Simulation summary

Within ωB97M-V//r2SCAN+rVV10, W(CO)6 adsorbed on fluorinated monoclinic HfO2(001), with 7.6 bridging F per nm² (coverage 0.95 per nm², intact) (remark: not checked against measurements; one of several forms of this termination; the surface is metastable, as it has a lower form) is found to have an electronic adsorption energy ΔE_ads, exothermic negative of -1.06 eV.
gaseous TaF (name: tantalum monofluoride) was studied in ωB97M-V//ωB97X-D3(BJ), where its spin multiplicity of the ground state equals 3.
Within DFT-HSE06, a N-on-Ga antisite defect in GaN (charge -1, spin 1/2, about Cs symmetry, nucleus: Ga with 4 N at 1.91 to 1.98 Å, 3.0 Å from the atom with the most spin, mean of 2 alike) (remark: the isotropic part lacks core polarization) is found to have a ⁶⁹Ga principal hyperfine coupling constant (smallest in magnitude) of 56.4 MHz, an intermediate-magnitude principal value of the ⁶⁹Ga hyperfine tensor of 56.8 MHz and a ⁶⁹Ga principal hyperfine coupling constant (largest in magnitude) of 70.8 MHz.
Na on Ga's site in beta-Ga2O3 [C2/m] (charge -1, spin 1/2, on the Ga site with 6 O at a mean 2.00 Å, about C1 symmetry, nucleus: O with 2 Ga at 1.77 to 1.78 Å and 1 Na at 2.11 Å, 3.18 Å from the atom with the most spin) was studied in DD-PBE0 on HSE06 geometries (remark: the sign means little, as η is near 1), where its CQ(¹⁷O) equals -5.22 MHz.